Computed values

formula & case & theory & relative energy of the zincblende structure in the random-phase approximation [meV/atom] & abs(E$_{RPA}$ − E$_{RPA}$(zinc blende)) [meV/atom] \\
\hline
NaCl-type AgI & type: zinc blende & the RPA on a second structure type (on r²SCAN's orbitals) & -21 & 21 \\